Ga6Te3Se2S (space group Cm, #8), neutral Se vacancy (site 2 of 2), 36-atom cell, from the pure elements by SevenNet-0+D3(BJ) (machine-learned potential) -> E_f 2.50 eV
Zr5Si2As (space group Fmmm, #69), neutral As vacancy, 32-atom cell, from the pure elements by HSE06 (remark: doubtful: it includes the strain energy of another functional's geometry) -> E_f 5.93 eV
ordered Mg0.375Cd0.625S (space group R3m, #160), neutral Mg-on-Cd antisite (site 2 of 5), 48-atom cell, from the pure elements by PBEsol -> E_f -1.60 eV
CaScPt2Al (space group I-4m2, #119), neutral Al-on-Sc antisite, 25-atom cell, from the pure elements by HSE06 (remark: doubtful: it includes the strain energy of another functional's geometry) -> E_f 0.15 eV
full-Heusler LiRhGa2, neutral Li vacancy, 64-atom cell, from the pure elements by PBEsol (remark: doubtful) -> E_f 0.72 eV
Y6Al2N (space group Fm-3m), neutral H interstitial, 36-atom cell, from the pure elements by r2SCAN -> E_f -0.88 eV
Zr4CuGa (space group I422), neutral Zr-on-Ga antisite, 24-atom cell, from the pure elements by MACE-MPA-0 (machine-learned potential) (remark: doubtful: it relaxed to a cell whose proportions differ from the given one's by over 8%) -> E_f 1.97 eV
CaZn2AlSi (space group I-4m2), neutral Zn-on-Al antisite, 25-atom cell, from the pure elements by MS-B86bl (remark: doubtful: it includes the strain energy of another functional's geometry) -> E_f 0.05 eV
Ac2CoCuO6 (space group C2/m), neutral Cu vacancy, 40-atom cell, from the pure elements by r2SCAN (remark: doubtful: the cell isn't fully relaxed) -> E_f 1.92 eV
Nb4GaC2 (space group R-3m), neutral Ga-on-C antisite, 28-atom cell, from the pure elements by HSE06 (remark: doubtful: it includes the strain energy of another functional's geometry) -> E_f 5.17 eV
RbTe (space group Pbam, #55), neutral Te vacancy, 32-atom cell, Te-rich by PET-OMat-S (machine-learned potential) -> E_f 0.77 eV
Pt5In2 (space group Cccm, #66), neutral O interstitial, 28-atom cell, Pt-rich by MS-B86bl (remark: doubtful: it includes the strain energy of another functional's geometry) -> E_f 0.09 eV
Y2Sc2In3N7 (space group R3m, #160), neutral In vacancy (site 1 of 3), 42-atom cell, from the pure elements by MS-PBEl (remark: doubtful: it includes the strain energy of another functional's geometry) -> E_f 5.09 eV
Al6As5Sb (space group P3m1, #156), neutral As-on-Al antisite (site 4 of 6), 48-atom cell, from the pure elements by revTPSS (remark: doubtful: it includes the strain energy of another functional's geometry) -> E_f 2.23 eV
Na2AcYSe4 (space group P2/m, #10), neutral Ac vacancy, 32-atom cell, from the pure elements by r2SCAN -> E_f 9.29 eV
CaCoCuGe2 (space group I-4m2, #119), neutral Ge-on-Cu antisite, 25-atom cell, from the pure elements by PET-OMat-S (machine-learned potential) -> E_f 0.73 eV
ordered HgSe0.25Te0.75 (space group Pmn21, #31), neutral Te vacancy (site 2 of 2), 32-atom cell, from the pure elements by r2SCAN (remark: doubtful: it includes the strain energy of another functional's geometry) -> E_f 1.11 eV
Ba3Cr2S6 (space group R-3c, #167), neutral interstitial Ba, 44-atom cell, from the pure elements by HSE06 (remark: not the ground state; doubtful: it includes the strain energy of another functional's geometry) -> E_f -0.49 eV
AgMnSe2 (space group P-3m1, #164), neutral Mn-on-Ag antisite, 36-atom cell, from the pure elements by PET-OMat-S (machine-learned potential) -> E_f -0.30 eV
Hf3Zr4N7 (space group R3, #146), neutral Zr vacancy (site 2 of 2), 28-atom cell, from the pure elements by r2SCAN+rVV10 (remark: doubtful: it includes the strain energy of another functional's geometry) -> E_f 2.16 eV
YInAlN3 (space group P21), neutral Al-on-Y antisite, 36-atom cell, from the pure elements by HSE06 -> E_f 1.37 eV
CaLa3Te4 (space group P63/mmc, #194), neutral La-on-Ca antisite, 64-atom cell, from the pure elements by r2SCAN -> E_f 0.06 eV
TiMoCN (space group P63mc, #186), neutral Mo-on-Ti antisite, 32-atom cell, from the pure elements by HSE06 (remark: doubtful: it includes the strain energy of another functional's geometry) -> E_f 1.24 eV
CsSnGaF6 (space group P1, #1), neutral interstitial Ga, 27-atom cell, from the pure elements by LDA (remark: doubtful: it includes the strain energy of another functional's geometry) -> E_f 1.69 eV
ordered NbMoS3.5Se0.5 (space group Pm, #6), neutral S vacancy (site 6 of 7), 24-atom cell, from the pure elements by rVV10 -> E_f 2.99 eV
TaNi6Ga (space group P4/mmm), neutral Ni-on-Ga antisite, 32-atom cell, from the pure elements by PET-OMat-S (machine-learned potential) -> E_f 1.59 eV
Pt6AuGa (space group P4/mmm), neutral Pt vacancy (next to 4 Au and 8 Pt), 32-atom cell, from the pure elements by r2SCAN -> E_f 1.03 eV
Ru2CoNi (space group P-6m2, #187), neutral Ni-on-Ru antisite, 36-atom cell, from the pure elements by MACE-MPA-0 (machine-learned potential) -> E_f -0.13 eV
MgPt5Ga (space group P4/mmm, #123), neutral B interstitial, 28-atom cell, from the pure elements by PBEsol -> E_f -0.72 eV
In2S3 (space group Fddd, #70), neutral S vacancy (site 1 of 2), 40-atom cell, S-rich by PET-OMat-S+D3(BJ) (machine-learned potential) -> E_f 2.05 eV
AlB5P4As2 (space group P3m1), neutral B vacancy (site 3 of 5), 36-atom cell, from the pure elements by PET-OMat-S (machine-learned potential) -> E_f 2.95 eV
ordered InAs0.25Sb0.75 (space group P-1, #2), neutral In-on-Sb antisite (site 2 of 2), 32-atom cell, from the pure elements by PBEsol -> E_f -0.06 eV